DFT results

Calculations on Zr30In5CBi18 [P-31m] with PBEsol yield a bulk modulus of 104 GPa.